{"compound": "orthorhombic Al1 Cu1 La1", "space_group": "Pnma", "method": "DFT-r2SCAN", "atomic volume [A^3/atom]": 21}
{"compound": "trigonal Mo2 Se2 Te4 W1", "space_group": "P3m1", "method": "r²SCAN+rVV10", "atomic volume [A^3/atom]": 25}